Simulation summary

Crystal  Symmetry  Case  Functional  Remark  Result
clean Ge(001)-2×1  -  reaction Si3H8(g) → SiH(SiH3)2* + H* (dissociative adsorption; SiH(SiH3)2 goes to the Sn atom and H to the Ge atom) at the two atoms of one dimer (bare Ge and bare Sn), 2.56 nm² cell  RPBE//r2SCAN+rVV10  r2SCAN+rVV10 missed its lab check on barriers; a lower path may exist; the saddle covers only part of the step  transition-state energy relative to the adsorbed state 0.47 eV; E_TS relative to separated reactants 0.74 eV
α-Al2O3  R-3c  C on O's site next to Y on Al's site, charge +1, spin 1/2, about C1 symmetry, nucleus: Al with 5 O at 1.86 to 1.99 Å and 1 C at 2.10 Å, 2.1 Å from the atom with the most spin  r2SCAN on HSE06 geometries  a lower, rearranged state exists; the isotropic part lacks core polarization  isotropic component of the aluminum-27 hyperfine interaction 34.8 MHz; ²⁷Al anisotropic hyperfine constant b (A∥ = a + 2b) 6.37 MHz
clean m-HfO2(001)  -  C atom (bonded to 3 H and C, and to Hf of the surface; one of 2 alike) of intact adsorbed ZnEt2, coverage 0.95 per nm²  PBEsol ΔSCF on r2SCAN+rVV10 geometries  not checked against measurements; the surface is metastable, as it has a lower form  C 1s binding energy shift vs. C bonded to 3 H and C in gas-phase DEZ 0.17 eV
amorphous indium zinc oxide with an atomic In:Zn ratio of 1:2  -  In atom (bonded to 6 O; 3.92 Å from the defect) at an O vacancy (charge +2; the missing O was bonded to 2 In and 1 Zn; nearest metals In at 2.1 Å, Zn at 2.2 Å, In at 2.3 Å, Zn at 2.6 Å and Zn at 3.2 Å)  DFT (r2SCAN)  not checked against measurements; a learned potential made the glass; without the cell's charged background, about 0.2 eV higher per unit of positive charge; with the core hole its sign may differ  initial-state chemical shift of the In 1s binding energy from its mean in the defect-free film -0.17 eV; defect-induced initial-state shift in the In 1s binding energy of the same atom 0.02 eV
rhodium thermal ALD on Rh(111), metal precursor [RhCl(PF3)2]2, co-reactant H2O  -  doses: 10 Pa for 2 s then 100 Pa for 10 s, with 5 s purges  a mean-field microkinetic model on rev-vdW-DF2 (worse than guessing on published processes)  this model missed its lab check; unlimited, CVD-like growth from an endless supply of gas, with solid RhO2 favoured  net Rh growth per cycle at 400 °C 0.33 atoms/nm²
AlP (F-43m) with a substitutional germanium concentration of 1.5×10²¹ cm⁻³ (6.25% of the aluminum sublattice)  -  periodic array of neutral dopants, at the undoped r2SCAN lattice, no spin-orbit coupling  LAK on r2SCAN geometries  not checked against measurements; its carriers are neither clearly free nor bound  mean energy of the majority-spin Ge s level in the conduction band (above the valence band edge) 2.44 eV; bottom of the majority-spin Ge s level in the conduction band (above the valence band edge) 2.25 eV; top of the majority-spin Ge s level in the conduction band (above the valence band edge) 2.54 eV; filling of the majority-spin Ge s level in the conduction band 82 %; share on Ge of the majority-spin Ge s level in the conduction band 30 %
amorphous SiO2 surface with 4.1 fluorine atoms per square nanometer  -  etch step (*O)SiF3 + *Si-F → *O-*Si + SiF4(g) (SiF4 leaving, with a neighbour's F; once the site has reacted with 2 HF), at the Si that starts bonded to F at 1.56, F at 1.57, F at 1.57 and O at 1.60 Å, whose 1.60 Å bond breaks, 1.45 nm² cell  HSE06-D3(BJ)//r2SCAN+rVV10 with a CCSD(T) cluster correction  not checked against measurements; one patch of a glass that a learned potential made; one site of one small amorphous model; the surface is metastable, as it has a lower form  reaction energy with the products still on the surface, before desorption 2.18 eV
cubic AlAs  F-43m  substitutional Mg on the Al site at the Al-core 30° Shockley partial, Burgers vector 1/6⟨112⟩, line along ⟨110⟩, glide plane (111), core structure: glide set, with its core atoms paired along the line, one defect per 16.1 Å of line  DFT (r2SCAN)  this method missed its lab check in Si; includes the potential of a charged line, which depends on the cell  defect–dislocation binding energy at midgap E_F, q = +1 at the core and q = -1 in the bulk, positive for attraction 0.53 eV; binding energy to the dislocation in charge state -1 (positive = attractive) 0.16 eV